## triclinic InGaTe3 (space group P1, No. 1)
r²SCAN+D4 results
computed widest gap near the Fermi level: 0.702 eV
computed gap between filled and empty levels: 0.702 eV

## ScPdAuAg (space group I-4m2), neutral Pd vacancy, 32-atom cell
HSE06 hybrid DFT results
density of states within about 0.4 eV of the Fermi level: 0.361 states/eV per atom

## tetragonal In3BiTe4 (space group I4/mmm, No. 139)
PET-MAD-S 1.6 (machine-learned potential) results
shear modulus (Hill average): 15.19 GPa
Young's modulus (Hill average): 40.25 GPa
elastic constant C11: 81.33 GPa
elastic constant C12: 23.33 GPa
elastic constant C13: 15.94 GPa
elastic constant C33: 73.15 GPa

## TaMoS3Te (space group P2/m), sheet, 3 layers
HSE06 hybrid DFT results
density of states within about 0.2 eV of the Fermi level: 0.336 states/eV per atom

## tetragonal SrRhPdP2 (space group I-4m2, No. 119)
HSE06 hybrid DFT results
density of states within about 0.2 eV of the Fermi level: 0.404 states/eV per atom

## TaTiCo4Al10 (space group C2/m)
EAM (force field) results
shear modulus (Hill average): 43.70 GPa
Young's modulus (Hill average): 116.0 GPa
highest zone-centre vibration of the computed cell: 349.5 cm⁻¹
Poisson's ratio (Hill average): 0.327
longitudinal speed of sound in a polycrystal: 5.803 km/s
transverse speed of sound in a polycrystal: 2.945 km/s

## La3Au2Si4 (space group C2/m)
PET-OMAD-S (machine-learned potential) results
formation energy: -0.87 eV/atom

## monoclinic Mg2HfO4(100) surface (space group C2/m, No. 12), 5.3 Å thick film
HSE06 hybrid DFT results
mean distance to the nearest neighbour: 1.934 Å
distance between the film's outermost nuclei: 3.268 Å
shortest distance between two atoms: 1.894 Å

## Au4Ag5 (space group I4/mmm), (110) surface, 12.2 Å film
PET-OMat-S (machine-learned potential) results
surface energy: 0.79 J/m2

## Ti2GaGe3 (space group Amm2), (010) surface, 10.9 Å film
DFT (PBEsol) results
density of states within about 0.2 eV of the Fermi level: 0.651 states/eV per atom

## trigonal Au3CuIn2Sn6 (space group P-3m1, No. 164)
r2SCAN meta-GGA results
formation energy: -0.03 eV/atom

## LaFeCN (space group P4/nmm), Co substituting for Fe, 1 in 8
r²SCAN-L results
density of states within about 0.4 eV of the Fermi level: 0.369 states/eV per atom

## B-type Y2O3, substitutional germanium impurity at the oxygen site (Ge_O) (site 3 of 5), substituted fraction x = 1/27
DFT-LDA results
net spin moment of the cell: 2 μB
largest spin moment on one atom: 0.541 μB

## Ti4TaN4 (space group I4/m), Hf substituting for Ti, 1 in 16
HSE06 hybrid DFT results
density of states within about 0.4 eV of the Fermi level: 0.286 states/eV per atom

## Mo2P3 (space group C2/m)
r2SCAN meta-GGA results
formation energy: -0.54 eV/atom

## rhombohedral Y5Sc3Sb8 (space group R-3m, No. 166), neutral missing antimony atom (v_Sb) (next to 2 Sc and 4 Y), 32 atoms per supercell, pure elements as reference
SevenNet-0 (machine-learned potential) results
formation energy: 2.59 eV